When Er (P6₃/mmc, #194) is calculated with r2SCAN, the calculated bandgap energy is 0.00 eV. In experiments on it, the band gap is 0 eV (a metal, no gap).
We ran r2SCAN on a neutral missing Ca atom (VCa) (6-fold site) in Ca₂Rh₃AgO₈ (R3m, #160) (56-atom supercell) and found that its average outward displacement of the defect's nearest neighbors is 0.059 Å and its greatest distance moved by any host atom is 0.134 Å.
We ran r2SCAN on LaCoPdP₂ (P4/nmm, #129) and found that its electronic density of states near the Fermi level (within about 0.2 eV) is 0.384 states/eV per atom.
We ran TM on Cs₂Fe₄SbP₃ (Amm2, #38) (remark: doubtful: it includes the strain energy of another functional's geometry) and found that its ΔH_f is -0.30 eV atom⁻¹.
We ran optB86b-vdW+U+SOC on scheelite TmVO₄ and found that its largest local spin magnetic moment μ_spin is 1.701 μ_B and its maximum magnitude of the site-projected orbital moment is 2.231 μ_B.
When Zr₈Cu (I4/mmm, #139) is calculated with PBEsol, the volume per atom is 20.9 Å^3/atom.
We ran r2SCAN on Zr₂Al₃ (P4/m, #83) and found that its a-axis lattice constant is 6.657 Å, its cell length c is 4.190 Å, its mass density is 4.712 g cm⁻³, its mean NN distance is 2.852 Å and its shortest interatomic distance d_min is 2.811 Å. Experimentally, Zr2Al3 (Fdd2) has a density of 4.7 g/cm³ (X-ray density).
We ran LDA on a freestanding sheet of Y₂CI₂ (R-3m, #166) (1-layer slab) and found that its EA is 4.90 eV.
When the Pd₇BiTe₂ (100) surface (I4/mmm, #139) (8.7 Å thin film) is calculated with MS-PBEl (remark: doubtful: it includes the strain energy of another functional's geometry), the surface energy σ is 0.40 J m-2.
We ran LDA on a neutral O vacancy in YCu7O12 (Im-3) (40-atom cell) and found that its electronic density of states near the Fermi level (within about 0.4 eV) is 0.448 states/eV per atom.
We ran HSE06 on a neutral missing N atom (VN) (next to 4 Nb and 2 Ta) in Ta₂NbCN₂ (Cm, #8) (36 atoms per supercell, pure elements as reference) (remark: doubtful: it includes the strain energy of another functional's geometry) and found that its formation energy E_f is 3.85 eV.
We ran HSE06 on Hg2Zn3Se5 (Cm) and found that its a-axis lattice constant is 7.199 Å, its unit cell dimension b is 4.157 Å and its cell length c is 17.27 Å.
We ran PBEsol on MnFe₃Co₃ (Fmm2, #42) and found that its B_0 is 215 GPa.
We ran r²SCAN+SOC on the Hf₂Ti₃CN₄ (110) surface (I4mm, #107) (8.7 Å thin film) (remark: doubtful: it includes the strain energy of another functional's geometry) and found that its surface energy σ is 1.49 J m-2.
We ran PET-MAD-S 1.6 (machine-learned potential) on the Sc₃PdGa₂ (101) surface (P4/mmm, #123) (9.4 Å thin film) and found that its surface energy σ is 1.45 J m-2.
When W₃SiO₈ (C222, #21) is calculated with r2SCAN, the ΔH_f is -2.05 eV atom⁻¹.